Calculated properties

Compound & System & Theory & Remark & Total-energy change from initial to final state [eV] \\
\hline
As dangling bond backed by one As atom, one Ga atom and one In atom near the Al$_{2}$O$_{3}$ interface with the As-terminated (001) face of In$_{0.5}$Ga$_{0.5}$As & 1.3 Å into the In0.5Ga0.5As from interface 1, the upper As-terminated (001) face of In0.5Ga0.5As against Al2O3, total charge 0, reaction: As-H + H2O → As-OH + H2 & RPBE & one path at one site in one model; an end point may not be fully relaxed; the path dips below its end; not checked against measurements & 0.13 \\